At the N12 level, cubic Mg-Rh-Ga compound MgRh<sub>2</sub>Ga in Fm-3m, No. 225 shows a volume of 13.8 Å³/atom.